r2SCAN on r2SCAN+rVV10 geometries run on uncovered (110) face of tungsten, surface W atom (bonded to 10 W, and to O and C of the adsorbate; 0.1 Å above the adsorbate-free surface's top heavy atom; one of 4 alike) beside reacted W(CO)6 (split into C5O5W (on W) and CO (on W)), coverage 0.88 per nm² (remark: other products may be lower) finished: Bader charge on W in the ground state = 0.20 e, Bader charge on W in the core-hole state, including the charge of the hole = -0.35 e, peak-to-peak variation of the initial-state tungsten 4f7/2 shift among like atoms = 0.25 eV
r2SCAN+rVV10 run on one W atom on free-standing monolayer 1H-WS2 with a vacancy of one W and all its six S neighbours, where it lands finished: q_Bader(W) = 0.48 e, Hirshfeld spin population of W, N↑ − N↓ = 0.43 μB, total magnetization = 2 μB, shortest tungsten–sulfur distance = 2.30 Å, shortest W-W separation = 2.71 Å
r2SCAN meta-GGA run on 2H-WSe2 (space group P63/mmc), N on Se's site next to O on Se's site, 2H polytype, at the measured lattice, charge -1, atom: W with 1 N at 2.02 Å, 1 O at 2.09 Å and 4 Se at 2.54 to 2.55 Å, 2.0 Å from the defect finished: ground-state Bader charge of W = 1.46 e, change in W Bader charge relative to the perfect crystal = 0.36 e
r2SCAN meta-GGA run on W-for-Ni substitution in amorphous Ni60Nb40, mean over sites (remark: a learned potential made the glass) finished: q_Bader(W) = -0.21 e, volume assigned to tungsten by Bader partitioning of the charge density = 17.4 Å3, m_W = 0.0 μB, NN distance around W = 2.47 Å